DFT results

## CuO [P4_2/mmc], (101) slab, 5.1 Å slab
RPBE results
D(E) averaged from about 0.2 eV below to about 0.2 eV above EF: 0.700 states/eV per atom

## Ni3Sb [Pmmn], (100) slab, 6.3 Å slab
PET-OMat-S (machine-learned potential) results
surface energy per unit area: 1.2 J m⁻²